DFT results

r2SCAN+rVV10 predicts that the etch step (*Ge)(*GeH)GeF2 + HCl(g) → (*GeH)GeClF2 + *GeH (HCl breaking the Ge-Ge back bond; once the site has reacted with 1 HF) on H/Ge(110) at a coverage of one H on every top-layer Ge atom (in-plane cell area of 1.36 nm²) (remark: this method missed its lab check on barriers) has an activation barrier (from the adsorbed state) of 1.81 eV, a transition-state energy (relative to the separated reactants) of 1.52 eV and a reverse barrier of 2.18 eV.

r2SCAN+rVV10 predicts that the reaction ZrCp(NMe2)3 → Zr(C5H5)(NMe2)2* + NMe2* (dissociative adsorption) on clean (-111) facet of monoclinic HfO2 (surface supercell of 1.31 nm²) (remark: this method missed its lab check on barriers; a more strongly bound state lies off this path) has an activation barrier (from the adsorbed state) of 0.84 eV and an overall barrier (largest rise from any state to a later one) of 0.84 eV.

HSE06-D3(BJ)//r2SCAN+rVV10 gives the reaction SH* → S* + H* (decomposition of an adsorbed fragment; the group's H moves to a surface Si atom that is two bonds from its site) at the two atoms of one dimer (Si-SH and Si-H) on otherwise clean Si0.5Ge0.5(001)-(2×1) coherently strained to Si (−2.0% strain) (surface supercell of 2.36 nm²) (remark: r2SCAN+rVV10 missed its lab check on barriers; one random arrangement of the alloy; the reference surface relaxed to a lower form) an activation barrier of 0.81 eV and a reverse barrier of 0.47 eV.

r2SCAN+rVV10 predicts that the reaction SnH4(g) + H* → SnH3* + H2(g) (exchange with a surface group; the molecule's Sn atom gives one of its own H atoms to the leaving group, and takes the surface's) at a surface Si atom at a step's edge on hydrogen-passivated silicon (001) 2×1 surface having SB steps without rebonded edge atoms (surface supercell of 4.73 nm²) (remark: not checked against measurements) has an activation barrier (from the adsorbed state) of 2.00 eV, a transition-state energy (relative to the separated reactants) of 1.78 eV, a reverse barrier (from the adsorbed products) of 2.15 eV and an overall barrier (largest rise from any state to a later one, desorption included) of 2.00 eV.

HSE06-D3(BJ)//r2SCAN+rVV10 gives the reaction GeH4(g) + H* → GeH3* + H2(g) (exchange with a surface group; the molecule's H atom bonds to the surface group's H atom, and the rest of the molecule stays on the surface) at a surface N adatom on AlN (0001) growth surface, 2×2, with N adatoms and H surface coverage (surface supercell of 1.00 nm²) (remark: not checked against measurements) an activation barrier (from the adsorbed state) of 2.76 eV, a transition-state energy (relative to the separated reactants) of 2.41 eV and an overall barrier (largest rise from any state to a later one, desorption included) of 2.76 eV.

rev-vdW-DF2//r2SCAN+rVV10 gives the etch step CF3I(g) → CF3 (on 1 O and 1 Zr) + I (on 2 Zr), with the surface's O-Zr formed (CF3I breaking its C-I bond) on clean (001)-oriented slab of monoclinic ZrO2 (cell area 1.07 nm²) (remark: not checked against measurements; the surface is metastable, as it has a lower form) an activation barrier (from the adsorbed state) of 1.59 eV, a transition-state energy (relative to the separated reactants) of 1.03 eV, a reverse barrier of 3.27 eV and an overall barrier (largest rise from any state to a later one) of 1.59 eV.

rev-vdW-DF2//r2SCAN+rVV10 predicts that the reaction AsH3(g) → AsH2* + H* (dissociative adsorption; AsH2 goes to the Ga atom and H to the N atom) at two bonded surface atoms (bare Ga and bare N) on clean GaN(11-20) (1.14 nm² cell) (remark: r2SCAN+rVV10 missed its lab check on barriers; a higher saddle may lie on the way) has an activation barrier (from the adsorbed state) of 1.07 eV, a transition-state energy (relative to the separated reactants) of 0.35 eV and a reverse barrier of 1.95 eV.

HSE06-D3(BJ)//r2SCAN+rVV10 predicts that the etch step (*C)2CF2 + H(g) → (*C)CHF2 + *C• (H• breaking the C-C back bond; once the site has reacted with 1 F2) on F-terminated diamond(100)-(2×1) with one F per dimer atom (cell area 1.01 nm²) (remark: this method missed its lab check on barriers; semilocal DFT tends to lower or remove radicals' barriers) has an activation barrier (from the adsorbed state) of 1.65 eV, a transition-state energy (relative to the separated reactants) of 1.64 eV, a reverse barrier of 3.79 eV and an overall barrier (largest rise from any state to a later one) of 1.65 eV.

rev-vdW-DF2//r2SCAN+rVV10 gives the reaction B-O-H* + ZnEt2 → B-O-ZnEt* + C2H6 (next cycle's ligand exchange; following O-H* + BCl3 → O-BCl2* + HCl and then O-BCl2* + H2O → O-BCl(OH)* + HCl and then O-BCl(OH)* + H2O → O-B(OH)2* + HCl; the grafted B is bonded to one O of the surface) on OH-terminated α-cristobalite SiO2(101) with 4.9 OH nm⁻² as single silanols (simulation cell of area 1.63 nm²) (remark: r2SCAN+rVV10 missed its lab check on barriers) an activation barrier (from the adsorbed state) of 0.57 eV, a transition-state energy (relative to the separated reactants) of 0.01 eV, a reverse barrier (from the adsorbed products) of 1.51 eV and an overall barrier (largest rise from any state to a later one, desorption included) of 0.57 eV.

ωB97M-V//r2SCAN+rVV10 gives the reaction H2(g) + Cl* → H* + HCl(g) (exchange with a surface group; the molecule's H atom bonds to the surface group's Cl atom, and the rest of the molecule stays on the surface) at a surface Al atom on otherwise clean AlSb(110) surface (neighbouring Sb capped by H, 1.61 nm² simulation cell) (remark: not checked against measurements) an activation barrier (from the start of the path) of 2.05 eV, a transition-state energy (relative to the separated reactants) of 1.89 eV and an overall barrier (largest rise from any state to a later one, desorption included) of 2.05 eV.

RPBE//r2SCAN+rVV10 gives the ligand transfer Cl* + Hdmae → dmae* + HCl (dmae = 2-dimethylaminoethoxide), which hands dmae to a top Ni atom (originally bonded to 5 Cl) on NiCl2 (10-14) surface (cell area 1.44 nm²) (remark: r2SCAN+rVV10 missed its lab check on barriers; a higher saddle may lie on the way; a lower path may exist; the barrier may be largely the molecule's release from another site) an activation barrier (from the adsorbed state) of 1.19 eV, a transition-state energy (relative to the separated reactants) of 1.13 eV and a reverse barrier (from the adsorbed products) of 0.68 eV.

rev-vdW-DF2 on r2SCAN+rVV10 geometries gives the reaction Si-C + CH3OH → Si-OCH3 + H-C of one molecule with one Si-C bond in amorphous SiBCN containing 8 atomic percent hydrogen (modeled as Si28B24N54C8H10) (reaction at the bond whose TS lies lowest of those examined) (remark: barely checked against measurements; the glass is a bond-switching model; this glass's gap and easiest reactions may be those of defects; probably about 0.2 eV too low, to judge by coupled cluster on molecules; the molecule may have easier ways to react; the attacked bond doesn't fully break) an activation barrier (from the molecule's lowest state beside the bond) of 0.67 eV.